Calculated properties

## the aqueous reaction H2O + In(OH)2(AsH2)(H2O) → AsH3 + In(OH)3(H2O), undissociated molecules at 1 mol/L in pure water, no explicit solvent
LC-ωPBE-D3(BJ)/SMD//B3LYP-D4 results
remark: checked against only a few measurements
free-energy change ΔG from reactants to products at 25 °C: 35.0 kJ mol⁻¹

## aqueous-phase reaction between H₂O₂ and Ge(OH)₃(OGeF(OH)₂) producing GeF(OH)₂(OOH) and Ge(OH)₄, undissociated molecules at 1 mol/L in pure water, no explicit solvent
r2SCAN-D4/SMD//B3LYP-D4 results
remark: checked against only a few measurements
free-energy change ΔG from reactants to products at 25 °C: 14.7 kJ mol⁻¹

## aqueous reaction with reactants H₂O₂ and GeH(OH)₂(SiH₃) and products H₂O and Ge(OH)₃(SiH₃), undissociated molecules at 1 mol/L in pure water, no explicit solvent
LC-ωPBE-D3(BJ)/SMD//B3LYP-D4 results
remark: checked against only a few measurements
free-energy change ΔG from reactants to products at 25 °C: -382.1 kJ mol⁻¹

## aqueous reaction with reactants Si(OH)₃(NHBH₂) and H₂O and products BH₂(NH₂) and Si(OH)₄, undissociated molecules at 1 mol/L in pure water, no explicit solvent
r2SCAN-D4/SMD//B3LYP-D4 results
remark: checked against only a few measurements
free-energy change ΔG from reactants to products at 25 °C: -60.5 kJ mol⁻¹